Simulation summary

O vacancy filled by one H in amorphous In-Ga-Sn oxide, In:Ga:Sn atomic ratio 1:1:1; DD-PBE0 (remark: a learned potential made the glass; not checked against measurements); standard deviation over sites of the reaction energy per H of filling the vacancy from H2 gas (charge 0 when empty and +1 when filled, Fermi level at the conduction band minimum) 0.53 eV; standard deviation over sites of the reaction energy per H of filling the vacancy from H2 gas (charge +2 when empty and +1 when filled, Fermi level at the conduction band minimum) 0.33 eV